DFT-PBEsol gives IrRu (C2/m, No. 12) a near-Fermi-level density of states (DOS, window half-width ≈ 0.4 eV) of 0.938 states/eV per atom, a highest zone-center phonon frequency of the computed cell of 243.3 cm⁻¹ and an alloy formation energy referenced to the P63/mmc phases of ruthenium and iridium of -79.77 meV per atom.

PBEsol+SOC predicts that BaCoIrO$_6$ (P312, No. 149) has a near-Fermi-level density of states (DOS, window half-width ≈ 0.4 eV) of 0.535 states/eV per atom.

r2SCAN+SOC predicts that Ti$_2$Cu (Fmmm, No. 69) has a near-Fermi-level density of states (DOS, window half-width ≈ 0.4 eV) of 0.642 states/eV per atom.

DFT-r2SCAN predicts that AuAgInSn$_3$ (Pmm2, No. 25) has a near-Fermi-level density of states (DOS, window half-width ≈ 0.4 eV) of 0.388 states/eV per atom, a highest zone-center phonon frequency of the computed cell of 143.4 cm⁻¹ and an alloy formation enthalpy from the P4/mmm parent compounds AuAgIn$_4$ and AuAgSn$_4$ of -2.993 meV per atom.

optB86b-vdW predicts that Nb2Mo3 (Fmmm) has a near-Fermi-level density of states (DOS, window half-width ≈ 0.4 eV) of 0.571 states/eV per atom.

BEEF-vdW gives Ca$_4$Cd$_4$Si$_3$Ge (I4mm, No. 107) (remark: doubtful) a near-Fermi-level density of states (DOS, window half-width ≈ 0.4 eV) of 0.225 states/eV per atom.

DFT-r2SCAN gives Al$_6$CuNi$_5$ (Immm, No. 71) a near-Fermi-level density of states (DOS, window half-width ≈ 0.4 eV) of 0.394 states/eV per atom, a G$_H$ of 80.33 GPa, a Hill Young's modulus E$_H$ of 202.4 GPa, a highest zone-center phonon frequency of the computed cell of 396.9 cm⁻¹, an alloy formation enthalpy from the P6/mmm parent compounds AlCu and AlNi of -3.551 meV per atom and a Poisson's ratio (Hill) of 0.260.

r2SCAN+D3(BJ)-ATM gives Ca$_2$Pt$_5$AuAl$_4$ (Cmmm, No. 65) (remark: doubtful) a near-Fermi-level density of states (DOS, window half-width ≈ 0.4 eV) of 0.278 states/eV per atom and an alloy formation enthalpy from the P6/mmm parent compounds CaPt$_3$Al$_2$ and CaAu$_3$Al$_2$ of 3.353 meV per atom.

mBEEF predicts that Nb$_3$C$_2$ (P4/mbm, No. 127) has a near-Fermi-level density of states (DOS, window half-width ≈ 0.4 eV) of 0.420 states/eV per atom.

N12 predicts that In$_2$Al$_4$N$_3$As$_3$ (P3m1, No. 156) has a near-Fermi-level density of states (DOS, window half-width ≈ 0.4 eV) of 0.071 states/eV per atom.

DFT (LDA) predicts that V$_5$Cr$_3$ (R32, No. 155) has a near-Fermi-level density of states (DOS, window half-width ≈ 0.4 eV) of 1.232 states/eV per atom.

DFT-r2SCAN gives CaY$_2$Zn$_2$Au (I4mm, No. 107) a near-Fermi-level density of states (DOS, window half-width ≈ 0.4 eV) of 0.623 states/eV per atom.

DFT (LDA) gives LiSn (P2/m, No. 10) a near-Fermi-level density of states (DOS, window half-width ≈ 0.4 eV) of 0.292 states/eV per atom.

rMS-RPBEl gives Ti$_6$IrSb (Pm$\bar{3}$, No. 200) a near-Fermi-level density of states (DOS, window half-width ≈ 0.4 eV) of 1.215 states/eV per atom.

DFT-r2SCAN predicts that ScCoAl2 (P4/mmm) has a near-Fermi-level density of states (DOS, window half-width ≈ 0.4 eV) of 0.677 states/eV per atom.

DFT-r2SCAN predicts that Co$_3$Pt$_6$Ni$_2$Pd (P$\bar{1}$, No. 2) has a near-Fermi-level density of states (DOS, window half-width ≈ 0.4 eV) of 0.688 states/eV per atom, a spin polarisation in the vicinity of the Fermi level of -45.02 %, a highest zone-center phonon frequency of the computed cell of 238.7 cm⁻¹ and a max. atomic spin moment m$_s$ of 2.169 Bohr magnetons.